Calculated properties

We ran PBE0-D4//rev-vdW-DF2 on gaseous Cu4(C3H9O3P)4(O2CCF3)4 in the saturated vapor over solid Cu4(C3H9O3P)4(O2CCF3)4 (C3H9O3P has SMILES COP(OC)OC) (molecular crystal, P-1, Z = 2 (primitive cell), ordered model of the disordered structure) (remark: the same calculation in rev-vdW-DF2 missed its lab check on differences between like compounds; melting and decomposition are ignored; this method overstates metal-organics' vapor pressures, on average over tenfold) and found that its amount fraction at the temperature at which the equilibrium vapour pressure is 1 Torr is 0.0070.

We ran r2SCAN+rVV10//rev-vdW-DF2 on gaseous InC6H16NO in the saturated vapor over solid In2(dmae)2(Me)4 (molecular crystal, space group Pna21) (remark: the same calculation in rev-vdW-DF2 missed its lab check on differences between like compounds; melting and decomposition are ignored) and found that its amount fraction at the temperature at which the equilibrium vapour pressure is 1 Torr is 0.00021.

We ran PBE0-D4//rev-vdW-DF2 on gaseous Zn4(C5H9O)4(Et)4 in the saturated vapor over solid Zn4(C5H9O)4(Et)4 (C5H9O has SMILES [O-]CC1CCC1) (molecular solid crystallizing in I41/a, primitive cell containing 2 formula units) (remark: the same calculation in rev-vdW-DF2 missed its lab check on differences between like compounds; melting and decomposition are ignored; this method overstates metal-organics' vapor pressures, on average over tenfold) and found that its amount fraction at the temperature at which the equilibrium vapour pressure is 1 Torr is 1.

We ran PBE0-D4//rev-vdW-DF2 on gaseous CuC10H21N2 in the saturated vapor over solid Cu2(C10H21N2)2 (C10H21N2 has SMILES CCC(C)N=C(C)[N-]C(C)CC) (molecular crystal, C2/c, Z = 2 (primitive cell), ordered model of the disordered structure) (remark: the same calculation in rev-vdW-DF2 missed its lab check on differences between like compounds; melting and decomposition are ignored; this method overstates metal-organics' vapor pressures, on average over tenfold; the crystal's structure is less sure, from a coarse mesh; a very soft mode may overstate the entropy and pressure) and found that its amount fraction at the temperature at which the equilibrium vapour pressure is 1 Torr is 1.1e-21.

When gaseous V2(OiPr)8 in the saturated vapor over solid V2(OiPr)8 (P-1 molecular crystal with 1 formula unit in the primitive unit cell) is calculated with r2SCAN+rVV10//rev-vdW-DF2 (remark: the same calculation in rev-vdW-DF2 missed its lab check on differences between like compounds; melting and decomposition are ignored), the amount fraction at the temperature at which the equilibrium vapour pressure is 1 Torr is 1.9e-05.

We ran rev-vdW-DF2 on gaseous WC4F6O4 in the saturated vapor over solid W2(O2CCF3)4 (molecules joined by long bonds, space group P-1, 1 formula unit per primitive cell, hypothetical packing copied from the Mo analogue) (remark: this method missed its lab check on differences between like compounds; melting and decomposition are ignored; this method overstates metal-organics' vapor pressures, on average over tenfold; a very soft mode may overstate the entropy and pressure; this functional's sublimation energies depend on the pseudopotentials) and found that its amount fraction at the temperature at which the equilibrium vapour pressure is 1 Torr is 3.3e-48.

We ran r2SCAN+rVV10//rev-vdW-DF2 on gaseous GaC9F6H16NO2 in the saturated vapor over solid Ga2(C7H10F6NO2)2(Me)4 (C7H10F6NO2 has SMILES COCCNCC([O-])(C(F)(F)F)C(F)(F)F) (molecular crystal, space group P21/c, 2 formula units per primitive cell, hypothetical packing copied from the In analogue) (remark: the same calculation in rev-vdW-DF2 missed its lab check on differences between like compounds; melting and decomposition are ignored; the molecule's bonds changed as the crystal relaxed, so its structure may be wrong; the molecule's bonding changes as it leaves the crystal) and found that its amount fraction at the temperature at which the equilibrium vapour pressure is 1 Torr is 1.

When gaseous GaC6H16N in the saturated vapor over solid Ga2(NiPr2)2H4 (molecular crystal, space group C2/c, Z = 2 in the primitive cell, hypothetical structure based on the Al analogue) is calculated with PBE0-D4//rev-vdW-DF2 (remark: the same calculation in rev-vdW-DF2 missed its lab check on differences between like compounds; melting and decomposition are ignored; this method overstates metal-organics' vapor pressures, on average over tenfold; a very soft mode may overstate the entropy and pressure), the amount fraction at the temperature at which the equilibrium vapour pressure is 1 Torr is 0.0049.